Simulation summary

Within r2SCAN+rVV10, Si(110):H (one H per top Si atom) after 0.8 nm⁻² of the H is displaced by Cl (1.25 nm² cell) (remark: this method missed its lab check on level shifts) is found to have a highest occupied level of the slab's upper half (relative to vacuum) of -4.99 eV and a lowest unoccupied level of the slab's upper half (relative to vacuum) of -3.76 eV.
Within rev-vdW-DF2, breakdown of Si(CH3)2 already adsorbed on nickel (111) into SiCH3* and CH3* (remark: this method missed its lab check) is found to have an activation barrier from the adsorbed reactant of 0.48 eV.
Se-site CN substitutional in a freestanding trigonal-prismatic (2H) MoSe2 monolayer was studied in rev-vdW-DF2 (remark: not checked against measurements), where its formation energy when neutral (from graphite, N2 gas and solid Se) equals 3.08 eV.
Within r2SCAN+rVV10 on r2SCAN geometries, one impact of a neutral 50 eV Ne atom on clean m-HfO2(-111) (incident along the normal, aimed at a point 0.1 Å from the highest Hf atom, on a line that passes 1.69 Å from O at the top and 0.10 Å from Hf 0.9 Å below the top, slab at 0 K) (remark: not checked against measurements; the pseudopotentials make the closest collision's repulsion too high; one trajectory, not a mean; too near zero to tell its sign) is found to have a lasting energy change (of the relaxed slab and whatever left it, at rest, over the untouched slab and the free projectile) of 0.14 eV.
an isolated pair of neutral H and Co atoms (lowest electronic state found, the interaction energy over the bare nuclei's repulsion) was studied in scalar-relativistic r2SCAN (remark: not checked against measurements; r2SCAN's free Co atom has a configuration that isn't the lowest in CCSD(T)), where its screening function (0.35 Å apart) equals 0.155, its screening function (0.4 Å apart) equals 0.121, its screening function (0.45 Å apart) equals 0.0957, its screening function (0.5 Å apart) equals 0.0762, its screening function (0.6 Å apart) equals 0.0490 and its screening function (0.7 Å apart) equals 0.0315.
An O atom (bonded to 2 In and 2 Zn; 2.91 Å from the defect) at an O vacancy (charge 0; the missing O was bonded to 2 In and 3 Zn; nearest metals Zn at 1.7 Å, In at 2.0 Å, Zn at 2.2 Å, Zn at 2.6 Å and In at 2.6 Å) in a-In-Zn-O (cation ratio In:Zn = 1:1) was studied in DFT (r2SCAN) (remark: such values missed their lab check; a learned potential made the glass), where its quadrupole coupling C_Q of ¹⁷O equals -2.01 MHz and its field-gradient asymmetry η equals 0.63.
Within a collision-limit estimate on ωB97M(2)//PBE0-D3(BJ) with Lindemann falloff, the gas-phase reaction Al(N(CH3)2)2F → Al(N(CH3)2)F + N(CH3)2 (remark: not checked against measurements) is found to have a log10 of an upper bound on the rate constant in s⁻¹ (300 °C, in 100 Pa of N2) of -15.0.
Sb_Au at the (111) intrinsic stacking fault in Au in Fm-3m was studied in r2SCAN (VASP), where its relaxation volume (far from the fault) equals 7.1 Å³.